Computed values

Task: estimate the DFT-PBEsol result for a 6-atom Sn cluster on α-cristobalite SiO2(101) with 4.9 F per nm² (lowest form found, unreacted with the surface) (remark: the same calculation in r2SCAN+rVV10 missed its lab check; the program warned about an electronic state).
Answer: per-atom atomization energy of the supported cluster, to free atoms and the bare surface 2.92 eV

Q: What does rev-vdW-DF2 give for Pt_2 on graphene (lowest form found, unreacted with the surface) (remark: the same calculation in r2SCAN+rVV10 missed its lab check; the program warned about an electronic state)?
A: The per-atom atomization energy of the supported cluster, to free atoms and the bare surface is 2.52 eV.

Task: estimate the DFT-PBEsol result for Mn_2/Ge(100)-p(2×2), clean, asymmetric dimers (lowest form found, including any reaction with the surface) (remark: the same calculation in r2SCAN+rVV10 missed its lab check; it reacts with the surface, and a lower structure may well be missing; its magnetic state differs between methods).
Answer: per-atom atomization energy of the supported cluster, to free atoms and the bare surface 3.27 eV

Task: estimate the HSE06+D3(BJ)//r2SCAN+rVV10 result for a 6-atom Cu cluster on Si(111), with one CH3 on each top Si atom (lowest form found, unreacted with the surface) (remark: the same calculation in r2SCAN+rVV10 missed its lab check).
Answer: per-atom atomization energy of the supported cluster, to free atoms and the bare surface 1.82 eV and E_frag (4 + 2 atoms, fragments adsorbed) 2.09 eV

Q: What does r2SCAN+rVV10 give for a 4-atom In cluster on a free monolayer of MoS2, with one top S in 16 missing (lowest form found, unreacted with the surface) (remark: this method missed its lab check; the flat form isn't level)?
A: The per-atom atomization energy of the supported cluster, to free atoms and the bare surface is 2.36 eV.

Q: What does DFT-PBEsol give for Cu(100)-supported Pt2 cluster (lowest form found, unreacted with the surface) (remark: the same calculation in r2SCAN+rVV10 missed its lab check; the program warned about an electronic state)?
A: The per-atom atomization energy of the supported cluster, to free atoms and the bare surface is 5.74 eV.

Task: estimate the rev-vdW-DF2 result for a supported Sn_5 cluster on hydroxylated α-Al2O3(0001) at a bridging-OH density of 15.3 nm⁻² (lowest form found, unreacted with the surface) (remark: the same calculation in r2SCAN+rVV10 missed its lab check; the program warned about an electronic state).
Answer: per-atom atomization energy of the supported cluster, to free atoms and the bare surface 2.66 eV

Q: What does DFT-PBEsol give for a 2-atom Pt cluster on the bare TiN(100) surface (lowest form found, unreacted with the surface) (remark: the same calculation in r2SCAN+rVV10 missed its lab check; the program warned about an electronic state)?
A: The per-atom atomization energy of the supported cluster, to free atoms and the bare surface is 4.71 eV.